Calculated properties

formula & space group & system & functional & result \\
\hline
monoclinic LiCdInSe$_{3}$(010) slab & No. 8 & 10.5 Å film & rMS-RPBEl & ionization potential (IP) 5.8 eV \\
BaSrRu2O6 & I-42m & Nb substituting for Ru, 1 in 6 & r2SCAN+D3(BJ) & near-Fermi-level density of states (DOS, window half-width ≈ 0.4 eV) 0.272 states/eV per atom; spin polarisation near the Fermi level -79.32 %; net spin magnetisation per cell 9.003 μ_B; maximum local spin moment 1.169 μ_B \\
MgCd4O5 & I4/m & (001) surface, 4.6 Å film & HSE06 & CBM depth below vacuum 3.8 eV \\
CsCl-type cobalt monoaluminide & - & Ni-on-Co substitution (NiCo), 1 in 16 & PBEsol & ΔE$_{sub}$ 0.1 eV \\